crystal  symmetry  theory  remark  formation energy per atom [eV per atom]  lab value
KS8  I-4m2  MS-B86bl  -  -0.03  -
VMo3  Fm-3m  DFT-HSE06  -  -0.11  -
LiMgBi  P63mc  DFT-PBEsol  -  -0.38  -
TiTa2V3C3  P3m1  PET-OMat-S (machine-learned potential)  -  -0.54  -
ScIrGa2  Cmcm  DFT-PBEsol  -  -0.74  -
kesterite Cu2ZnSnSe4  I-4  DFT-r2SCAN  -  -0.47  formation enthalpy = -391.91 kJ/mol, or -0.50773 eV/atom (298 K, calorimetry from elements)
In6AlSb7  R3m  DFT (LDA)  doubtful: it includes the strain energy of another functional's geometry  -0.10  -
Ti2AlN  P63/mmc  DFT-PBEsol  -  -1.29  -
Ca3MgRh4N4  I4/mmm  r2SCAN+D3(BJ)-ATM  -  -0.62  -
TiNiGe  P-6m2  DFT-PBEsol  -  -0.66  -
Ca2Pd3In  R-3m  revTPSS  doubtful: it includes the strain energy of another functional's geometry  -0.66  -
RuPdP  F-43m  DFT-PBEsol  -  -0.53  -
YPd2Al3  P6/mmm  DFT-HSE06  doubtful: it includes the strain energy of another functional's geometry  -1.01  -
Au2HgSiSe4  I-42m  DFT-PBEsol  -  -0.11  -
Na2ZnGeSeS3  Cm  PET-OMAD-S (machine-learned potential)  -  -0.76  -
SnPb3CGe3  P3m1  WC  doubtful: it includes the strain energy of another functional's geometry  0.65  -
Ta3Ni2  I4/mmm  DFT-HSE06  -  -0.17  -
NaFeI4  I-4  DFT-PBEsol  -  -0.66  -
CaLa2PtO  P4/mmm  DFT-r2SCAN  -  -1.60  -
PdSnTe  F-43m  AM05  -  -0.35  -
Fr2K2OCl2  I4/mmm  DFT-PBEsol  -  -1.58  -
MgV2S6  C2/m  DFT-PBEsol  -  -0.72  -
Sb2B3P4As  R3m  r2SCAN+D3(BJ)  -  0.09  -
Re3Si  Pm-3n  DFT-r2SCAN  -  0.23  Re3Si (phase not stated): formation enthalpy = -12.6 kcal/mol (298 K)
BeZn2HgTe4  P-42m  r2SCAN+SOC  -  -0.42  -
Zn2ScNO2  Cmc21  DFT-r2SCAN  -  -1.80  -
MgGa4As4Se  R3m  PBEsol+D3(BJ)  -  -0.42  -
HfZrNi2  Amm2  DFT-PBEsol  -  -0.49  -
NbMo3Pd8  C2/m  PET-OMat-S (machine-learned potential)  -  -0.19  -
SrMg2Zn2Ga2  R-3m  DFT-PBEsol  -  -0.28  -
SrMgGaGe2  I-4m2  DFT-HSE06  -  -0.40  -
SnSi2  I41/amd  DFT (LDA)  -  0.13  -